Calculated properties

- AgTaO3 in P-1: r2SCAN meta-GGA ε$_{inf}$ 5.14, lowest optical phonon frequency ω$_{opt}$(Γ) 21 cm^-1, ω$_{max}$(Γ) with LO–TO splitting 830 cm^-1, average frequency of the IR-active modes 69 cm^-1
- Ag1 O6 Rb1 Ta2 in #225: DFT-LDA ε$_{inf}$ 6.20, lowest optical phonon frequency ω$_{opt}$(Γ) -103 cm^-1, ω$_{max}$(Γ) with LO–TO splitting 940 cm^-1
- Cd1 Cs1 Lu1 Te3 in #63: r2SCAN meta-GGA ε$_{inf}$ 5.91, minimum optical vibrational frequency 30 cm^-1, ω$_{max}$(Γ) with LO–TO splitting 175 cm^-1, ν(Cs) with the other atoms fixed 48 cm^-1
- Li1 P1 Zn1 in #216: r2SCAN meta-GGA ε$_{inf}$ 8.74
- vaterite CaCO$_{3}$ (Ama2 model): r2SCAN meta-GGA ε$_{inf}$ 2.64, lowest optical phonon frequency ω$_{opt}$(Γ) 97 cm^-1, ω$_{max}$(Γ) with LO–TO splitting 1563 cm^-1, average frequency of the IR-active modes 191 cm^-1 [measured: CaCO3 (calcite, R-3c): electronic permittivity = 2.182 (along c, extrapolated from visible refractive index, refractive index dispersion)]
- Li1 N1 Sr1 in #129: r2SCAN meta-GGA ε$_{inf}$ 6.32
- Cs1 La1 O2 in #194: GGA-PBEsol ε$_{inf}$ 4.24, lowest optical phonon frequency ω$_{opt}$(Γ) 33 cm^-1, ω$_{max}$(Γ) with LO–TO splitting 443 cm^-1
- K2 O3 Pb1 in #36: r2SCAN meta-GGA ε$_{inf}$ 3.43, lowest optical phonon frequency ω$_{opt}$(Γ) 77 cm^-1, ω$_{max}$(Γ) with LO–TO splitting 617 cm^-1, average frequency of the IR-active modes 178 cm^-1